Computed values

hydroxylated monoclinic ZrO2(-111), with 4.5 bridging OH per nm², inhibitor layer of trimethoxy(propyl)silane (bound by Si(nPr)(OMe)3 + H* → SiC5H13O2* + CH4O), 1.33 nm² cell | rev-vdW-DF2//r²SCAN+rVV10 (remark: r2SCAN+rVV10 missed its lab check on layers' densities and losses; sensitive to the site) | reaction energy per additional molecule on increasing the coverage from 0 to 0.8 nm⁻² -1.49 eV | reaction energy per additional molecule on increasing the coverage from 0.8 to 1.5 nm⁻² -1.57 eV | reaction energy per additional molecule on increasing the coverage from 1.5 to 2.3 nm⁻² -1.60 eV | reaction energy per additional molecule on increasing the coverage from 2.3 to 3 nm⁻² 0.78 eV
amorphous mixed oxide of indium, gallium and zinc in the atomic proportions 1:3:6, Zn atom (bonded to 5 O; 3.73 Å from the defect) at an O vacancy holding two H (charge 0; as two H on metals; the missing O was bonded to 1 In, 1 Ga and 2 Zn; nearest metals Ga at 1.8 Å, Zn at 1.8 Å, Zn at 2.5 Å, In at 2.9 Å and Zn at 3.5 Å) | HSE06 on r²SCAN geometries (remark: such values missed their lab check; a learned potential made the glass; includes a lasting rearrangement of the glass) | zinc-67 quadrupolar coupling C_Q -11.5 MHz
the aqueous cleavage of the Si-O bond of Si(CH2NH2)(OH)2-OSiH3 (a cluster model of a low-k film or a silane's monolayer) by F⁻, 3 further explicit waters, etchant at 1 mol/L, associative path | B3LYP-D4/C-PCM (remark: this method missed its lab check) | ΔG(lower → upper point) at T = 25 °C using the barrier-determining pair from ωB97M-V 65.9 kJ/mol
the gas-phase oxidative addition Mo(CO)5 + CH4 → MoH(CH3)(CO)5 | transition-state theory with Eckart tunneling on ωB97M-V//ωB97X-D3(BJ) (remark: this method missed its lab check on rates; may be far slower at low pressure) | log10 of the high-pressure-limit rate constant (cm³ molecule⁻¹ s⁻¹) at 100 °C -25.8 | log10 of the high-pressure-limit rate constant (cm³ molecule⁻¹ s⁻¹) at 200 °C -22.9 | log10 of the high-pressure-limit rate constant (cm³ molecule⁻¹ s⁻¹) at 300 °C -21.0 | log10 of the high-pressure-limit rate constant (cm³ molecule⁻¹ s⁻¹) at 400 °C -19.6